Calculated properties

Calculations on Rb2CrCl4 (dirubidium tetrachlorochromate) in I4/mmm with DFT-PBEsol yield a lowest optical phonon at the zone centre (negative if imaginary) of 54.23 cm⁻¹.

In experiments on MnB2 (P6/mmm), the formation enthalpy is -94.14 kJ/mol (298 K). With hybrid DFT (HSE06), we obtain for AlB2-type MnB2 in P6/mmm a formation energy of -0.21 eV/atom.

Calculations on VNb3 in P4/mmm with DFT (r2SCAN) yield a density of states within about 0.2 eV of the Fermi level of 1.618 states/eV per atom, a mean Fermi velocity of 4.177 10⁵ m/s, a Drude plasma energy (mean over directions) of 8.045 eV, a Drude plasma energy (in the basal plane) of 7.986 eV, a Drude plasma energy (along c) of 8.161 eV and a resistivity times mean free path, ρλ (mean over directions) of 4.119 10⁻¹⁶ Ω m².

With rMS-RPBEl, we obtain for YAuZn2Ga in I-4m2 a calculated band gap of 0.00 eV.

Calculations on HfVInN in P-3m1 with DFT-PBEsol yield an elastic constant C33 of 259.4 GPa, an elastic constant C44 of 94.39 GPa, a Poisson's ratio (Hill average) of 0.270, a longitudinal speed of sound in a polycrystal of 5.155 km/s, a transverse speed of sound in a polycrystal of 2.894 km/s and an elastic Debye temperature of 391.2 K.

Calculations on MgSnBr6 in R-3 (-1.5% biaxial strain in the (0001) plane) with hybrid DFT (HSE06) yield a calculated smallest direct gap of 2.324 eV, an energy relative to the unstrained cell of 1.544 meV/atom and a mean in-plane stress, positive in tension of -0.565 GPa.

Calculations on MgCdZnSe3 in Cm with DFT-PBEsol yield a volume of 25.4 Å³/atom.

With DFT-PBEsol, we obtain for AgCuSn in P-6m2 a volume of 17.7 Å³/atom.